According to PBEsol, Li2HgSiSe4 in #121 has an elastic Debye temperature of 197.2 K.
According to r2SCAN, BaMgYWO6 in #8 has a formation energy of -2.85 eV/atom.
According to PBEsol, Sr3ZnO4 in #121 (remark: doubtful: the cell is unstable against strain in DFT) has an elastic constant C11 of 202.8 GPa, an elastic constant C12 of 75.06 GPa, an elastic constant C13 of 51.36 GPa, an elastic constant C33 of 54.63 GPa and an elastic constant C44 of 11.16 GPa.
At the HSE06 level, Cs6H4IBr in #12 shows a volume of 40.0 Å³/atom.
At the r2SCAN level, Cs4TlCl5 in #79 (+1.2% uniaxial strain along [100]) shows a lowest optical phonon at the zone centre (negative if imaginary) of 32.80 cm⁻¹, a mean electronic relative permittivity of 2.551 and a long-wavelength refractive index (mean over directions) of 1.597.
According to PBEsol, Be3HgTe4 in P-43m has a theoretical smallest direct gap of 0.968 eV.
According to r2SCAN, Cu4SnAs10 in #160 has a volume of 22.2 Å³/atom.
At the HSE06 level, Ca4GeAs in #123 (on the lattice of Ca4SnAs) shows a theoretical band gap of 0.00 eV.